dissociation of adsorbed CCCC into 2 adsorbed C2 on Rh(211); RPBE//rev-vdW-DF2 (remark: not checked against measurements); reaction energy with each species adsorbed separately: -0.75 eV